Task: estimate the DFT (r2SCAN) result for tetragonal Fr4Pa3O10 in I4/mmm.
Answer: absorption cross section per unit volume of a small sphere in water from 400 to 700 nm 1.2 μm²/μm³ and absorption cross section per unit volume of a small sphere in water from 700 to 1350 nm 3.8 μm²/μm³